hybrid DFT (HSE06) predicts that Pd2Al in I4/mmm, No. 139 has a calculated band gap of 0.0 eV.
As measured, unstrained InSe (rhombohedral, R3m) has a band gap of 1.32 eV (indirect). MVS gives gamma-indium(II) selenide in R3m, No. 160 (uniaxially strained by +3% along [1-100]) a calculated band gap of 1.5 eV.
hybrid DFT (HSE06) predicts that MnBi2O6 in P-31m (remark: not the ground state; doubtful) has a bulk modulus of 109 GPa.
r²SCAN+D3(BJ)-ATM gives TaHfAlO6 in P42nm, No. 102 (keeping the ScHfTaO6 lattice) (remark: without LO-TO splitting) a highest zone-center phonon of 766 cm⁻¹.
DFT (r2SCAN) gives Ag3AsO4 in P-43n (+3% biaxial strain in the (001) plane, other dimensions held) a lowest optical phonon at the zone centre (negative if imaginary) of -37.11 cm⁻¹.
PET-OMAD-S+D3(BJ) (machine-learned potential) predicts that YHBr2 in P63/mmc (remark: without LO-TO splitting) has a highest zone-center phonon of 1162 cm⁻¹.
DFT (PBEsol) gives Zn2CdCaS4 in Amm2, No. 38 (uniaxially strained by +0.75% along [100]) a volume of 23 Å³ per atom.
DFT (PBEsol) predicts that aluminium(II) oxide in I4/mmm, No. 139 has a lowest optical phonon at the zone centre (negative if imaginary) of 266.0 cm⁻¹.
BEEF-vdW gives RuAl7 in Cmmm a density of states within about 0.2 eV of the Fermi level of 0.483 states/eV per atom.
Experiment gives CaNb2O6 (fersmite, Pbcn) a refractive index of 2.07 (at 589 nm, least principal value, natural mineral, about 6 wt% rare-earth oxides and 2 wt% TiO2). HSE06+BSE predicts that calcium metaniobate in C2/m, No. 12 has a binding energy of the lowest direct exciton of 1.218 eV, an energy of the lowest bright exciton of 4.561 eV and a refractive index at 589 nm with excitons of 2.071.
DFT (r2SCAN) predicts that BiCs2YSeS3 in Pm, No. 6 has an electron effective mass of 0.40 electron masses.
DFT (PBEsol) predicts that ZnY2Sb4 in P-4m2, No. 115 (remark: without LO-TO splitting) has a highest zone-center phonon of 191 cm⁻¹.